Computed values

Task: estimate the r2SCAN+rVV10 result for the francium zirconium sulfide Fr2ZrS3 (space group Cmcm).
Answer: theoretical direct band gap 2.18 eV, theoretical band gap with SOC 2.17 eV and theoretical SOC-corrected minimum direct gap 2.17 eV

Q: What does DFT-HSE06 give for Na2Mn(SO4)2 (space group C2/c)?
A: The theoretical direct band gap is 6.12 eV.

Q: What does DFT-HSE06 give for Sr2MgRuO6 (space group C2/m)?
A: The theoretical direct band gap is 1.10 eV.

Task: estimate the r2SCAN+rVV10 result for Ag2Al2TeSe3 (space group C2).
Answer: theoretical direct band gap 1.68 eV and theoretical band gap with SOC 1.62 eV

Q: What does DFT-HSE06 give for the calcium titanium oxide Ca2TiO4 (space group Fddd)?
A: The theoretical direct band gap is 5.35 eV and the theoretical band gap with SOC is 5.26 eV.

Task: estimate the DFT-HSE06 result for CsIn(HPO4)2 (space group P21/c).
Answer: theoretical direct band gap 6.16 eV and theoretical band gap with SOC 6.17 eV

Q: What does DFT-HSE06 give for C13H14Cl2N2Pb (space group P21/m)?
A: The theoretical direct band gap is 4.17 eV, the theoretical band gap with SOC is 3.96 eV and the theoretical SOC-corrected minimum direct gap is 4.09 eV.

Task: estimate the DFT-r2SCAN result for the cesium actinium platinum oxide CsAcPtO3 (space group C2/m).
Answer: theoretical direct band gap 1.44 eV and theoretical band gap with SOC 0.78 eV

Task: estimate the DFT-HSE06 result for PF5 (space group P63/mmc).
Answer: theoretical direct band gap 10.11 eV and theoretical band gap with SOC 10.09 eV

Task: estimate the DFT-HSE06 result for Ag2HgGeTe4 (space group I-42m).
Answer: theoretical direct band gap 0.23 eV and theoretical band gap with SOC 0.00 eV

Q: What does DFT-HSE06 give for Ho2CdS4 spinel (remark: 4f levels left out)?
A: The theoretical direct band gap is 2.05 eV.

Task: estimate the DFT-HSE06 result for C7H19Cl2CuN3 (space group P-1).
Answer: theoretical direct band gap 3.40 eV

Task: estimate the r2SCAN+rVV10 result for Cs2TiTe2Se (space group P-1).
Answer: theoretical direct band gap 1.04 eV and theoretical band gap with SOC 0.98 eV

Q: What does DFT-HSE06 give for Fe2CrTi3(PO4)6 (space group P1)?
A: The theoretical direct band gap is 1.54 eV.

Q: What does DFT-HSE06 give for C7H9CuNO7P2 (space group P-1)?
A: The theoretical direct band gap is 3.58 eV.

Q: What does DFT-HSE06 give for the yttrium americium fluoride Y2AmF8 (space group C2/m)?
A: The theoretical direct band gap is 2.86 eV and the theoretical band gap with SOC is 2.13 eV.

Q: What does DFT-HSE06 give for the potassium scandium neptunium telluride K2ScNpTe4 (space group P2/m)?
A: The theoretical direct band gap is 1.44 eV.

Task: estimate the DFT-HSE06 result for the strontium zirconium titanium oxide Sr2ZrTiO6 (space group Fm-3m).
Answer: theoretical direct band gap 3.99 eV and theoretical band gap with SOC 3.97 eV

Task: estimate the DFT-r2SCAN result for Al2(B3O7)(OH) (space group Pnma).
Answer: theoretical direct band gap 6.21 eV

Q: What does r2SCAN+rVV10 give for the zinc aluminum telluride ZnAl2Te4 (space group P-42m)?
A: The theoretical direct band gap is 1.91 eV and the theoretical band gap with SOC is 1.68 eV.

Q: What does r2SCAN+U+rVV10 give for C12H20Ca2CuN6O22 (space group P-1)?
A: The theoretical direct band gap is 2.70 eV.

Task: estimate the DFT-HSE06 result for Ba3CeFe2O8 (space group P-3m1).
Answer: theoretical direct band gap 3.49 eV

Task: estimate the DFT-HSE06 result for the rubidium silver plutonium oxide Rb3AgPu2O9 (space group P-3m1).
Answer: theoretical direct band gap 2.24 eV

Q: What does DFT-HSE06 give for Ag3IrCl2F6 (space group C2/m)?
A: The theoretical direct band gap is 0.54 eV.

Task: estimate the DFT-HSE06 result for the cesium potassium magnesium chloride CsKMgCl4 (space group P21/m).
Answer: theoretical direct band gap 6.42 eV and theoretical band gap with SOC 6.38 eV

Q: What does DFT-HSE06 give for LaYH2Cl4 (space group P-6m2)?
A: The theoretical direct band gap is 5.27 eV and the theoretical band gap with SOC is 5.26 eV.

Q: What does DFT-HSE06 give for CsCmS2 (space group R-3m)?
A: The theoretical direct band gap is 2.98 eV and the theoretical band gap with SOC is 2.76 eV.

Task: estimate the DFT-HSE06 result for Mg3BN3 (space group P63/m).
Answer: theoretical direct band gap 3.77 eV and theoretical band gap with SOC 3.20 eV

Q: What does DFT-HSE06 give for LaBiO2Te (space group I4mm)?
A: The theoretical direct band gap is 1.79 eV, the theoretical band gap with SOC is 1.01 eV and the theoretical SOC-corrected minimum direct gap is 1.16 eV.

Q: What does DFT-HSE06 give for CeAg2CuCl8 (space group P-1)?
A: The theoretical direct band gap is 1.61 eV.

Q: What does DFT-HSE06 give for the cesium cerium silver telluride Cs2CeAg2Te4 (space group C2/m)?
A: The theoretical direct band gap is 1.07 eV, the theoretical band gap with SOC is 0.63 eV and the theoretical SOC-corrected minimum direct gap is 0.91 eV.

Q: What does DFT-HSE06 give for YbPd(CO3)2 (space group P-1)?
A: The theoretical direct band gap is 0.96 eV.